Simulation summary

Within HSE06 at r2SCAN's lattice, a P(O) center in indium gallium zinc oxide in P2/m (ordered rows of Ga and Zn, defect charge -1, Cs point symmetry) (remark: the structure may be metastable in r2SCAN) is found to have a length of the defect's P-Zn bond of 2.171 Å.